DFT results

Within r2SCAN on r2SCAN+rVV10 geometries, a surface Ti atom (bonded to 5 N, and to N of the adsorbate; level with the adsorbate-free surface's top heavy atom; one of 2 alike) beside intact adsorbed benzotriazole on clean (100) surface of TiN (coverage 0.86 per nm²) is found to have an atoms-in-molecules (AIM) charge on Ti in the ground state of 1.86 e, a Q_Bader of Ti (final state, incl. core-hole charge) of 1.49 e and a range (max − min) of Ti 2p3/2 shifts over like atoms in the initial-state approximation of 0.07 eV. A Ti atom (bonded to 4 N at 2.00 to 2.12 Å and 1 O at 2.17 Å; 2.3 Å from the defect's centre; in the electrode's outer plane) at an N vacancy (in the electrode's outer plane) in a stack of TiN(001)/a-HfO2/TiN(001) MIM structure was studied in DFT-r2SCAN (remark: one small model of the interface; the stack has a lower, rebuilt form), where its titanium net charge from Bader partitioning of the ground-state density equals 1.68 e. A surface Ti atom (bonded to 8 Si, and to C of the adsorbate; level with the adsorbate-free surface's top heavy atom) beside reacted GaEt3 (split into C4H10Ga (on Si and Ti) and C2H5 (on Si and Ti)) on clean (001)-oriented C54 TiSi2 surface (coverage 0.64 per nm²) was studied in r2SCAN on r2SCAN+rVV10 geometries (remark: the thin slab distorts; the surface is metastable, as it has a lower form; other products may be lower), where its atoms-in-molecules (AIM) charge on Ti in the ground state equals 1.23 e and its Q_Bader of Ti (final state, incl. core-hole charge) equals 0.83 e. Oxygen-site nitrogen (N_O) in anatase TiO2 (charge -1) was studied in DFT-r2SCAN, where its Ti Bader charge (mean of 3 atoms, 1.9 Å from defect centre) equals 2.25 e, its O Bader charge (mean of 2 atoms, 2.5 Å from defect centre) equals -1.17 e, its O Bader charge (mean of 4 atoms, 2.8 Å from defect centre) equals -1.17 e, its O Bader charge (mean of 4 atoms, 3.1 Å from defect centre) equals -1.17 e, its O Bader charge (mean of 2 atoms, 3.7 Å from defect centre) equals -1.17 e and its O Bader charge (mean of 2 atoms, 3.8 Å from defect centre) equals -1.17 e.